When InBNP in Pmc21 is calculated with PBEsol, the bulk modulus is 132 GPa.

We ran optB86b-vdW on Pb$_2$SeS in C2/m (remark: doubtful) and found that its hole mass (harmonic mean over directions) is 0.128 m_e.

When ZrPt$_2$ in Immm (constrained to the NbPt$_2$ lattice) is calculated with PBEsol, the density of states within about 0.2 eV of the Fermi level is 0.493 states/eV per atom and the mean Fermi velocity is 6.152 10⁵ m/s.

We ran PET-OMat-S (machine-learned potential) on Mg2AgInSe4 in I-42m (+1.5% biaxial strain in the (100) plane) and found that its volume is 28.1 Å³/atom.